Simulation summary

B4 Os4 Th1 (P4₂/n) / r2SCAN / formation energy -0.48 eV atom⁻¹
As3 Fe2 Ta1 (I4/mmm) / r²SCAN+rVV10 / formation energy -0.03 eV atom⁻¹
O24 Ti15 Y1 (R3̄) / r²SCAN+U / formation energy -3.19 eV atom⁻¹
Fe3 Ga1 O6 (Pna2₁) / r²SCAN+U / formation energy -1.78 eV atom⁻¹
Ge1 Mn3 Ta2 (P6₃/mmc) / r2SCAN / formation energy -0.22 eV atom⁻¹
TaReSe3 (Pm), no spin / r²SCAN+rVV10 / formation energy -0.52 eV atom⁻¹
ScTaO3S (P-1) / r²SCAN+rVV10 / formation energy -2.95 eV atom⁻¹
Al2RhO5 (Cmcm) / r2SCAN / formation energy -2.27 eV atom⁻¹
Nb1 O4 Ta1 (I4₁md) / r2SCAN / formation energy -2.80 eV atom⁻¹
Ni1 Pt1 S2 (Pmna) / r²SCAN+rVV10 / formation energy -0.48 eV atom⁻¹
As4 Ba1 Fe4 (P4/mmm) / PBEsol / formation energy -0.31 eV atom⁻¹
Al3 In1 N4 (Cm) / r2SCAN / formation energy -1.17 eV atom⁻¹
Bi1 O4 Si2 (R3̄m) / r²SCAN+rVV10 / formation energy -2.48 eV atom⁻¹
Ba1 Bi1 In2 Sb1 (Pm) / r²SCAN+rVV10 / formation energy -0.62 eV atom⁻¹
Ge1 H3 N2 Na1 O3 Rb4 (P1̄) / B3LYP / formation energy -0.99 eV atom⁻¹
Au1 Mo1 N1 (P3̄) / r2SCAN / formation energy -0.31 eV atom⁻¹
F8 Mo1 V1 (P2₁/c) / r²SCAN+U+rVV10 / formation energy -2.80 eV atom⁻¹
Mn2 Se1 Te2 (C2/m) / r²SCAN+rVV10 / formation energy -0.56 eV atom⁻¹
Y3Rh2Ge (Pnma) / r2SCAN / formation energy -0.86 eV atom⁻¹
Cu1 Ni1 Si2 V2 (Pmn2₁) / r2SCAN / formation energy -0.46 eV atom⁻¹
Mo2 Rh1 Te4 (P1) / HSE06+D3 / formation energy -0.36 eV atom⁻¹
Ba2Sr2MnFeWSbO12 (P42) / r2SCAN / formation energy -2.52 eV atom⁻¹
Ca3 Ga1 La1 Sb4 (Pmn2₁) / r2SCAN / formation energy -1.08 eV atom⁻¹
LuAg3Sb2 (P4/nmm), no spin / r²SCAN+rVV10 / formation energy -0.38 eV atom⁻¹
In1 Mn2 Sn1 Ti4 (P4̄m2) / r2SCAN / formation energy -0.25 eV atom⁻¹
Mn2O3 (C2/c) / r²SCAN+U / formation energy -1.98 eV atom⁻¹ [experiment: Mn2O3 (bixbyite, Ia-3): formation enthalpy -959 kJ/mol (298 K)]
O4 Sn2 W1 (Pbam) / r²SCAN+rVV10 / formation energy -1.70 eV atom⁻¹
Cr6 Pt1 (C2/m) / r2SCAN / formation energy -0.09 eV atom⁻¹
Ga1 N1 O4 Sn1 (P2₁) / r²SCAN+rVV10 / formation energy -1.60 eV atom⁻¹
Cm₆NiAs₂ (P6̄2m) / r2SCAN / formation energy -0.74 eV atom⁻¹
Be1 O5 Si2 (Pmmn) / HSE06 / formation energy -2.61 eV atom⁻¹
B1 Be3 Ni2 (P6₃/mmc) / r2SCAN / formation energy -0.30 eV atom⁻¹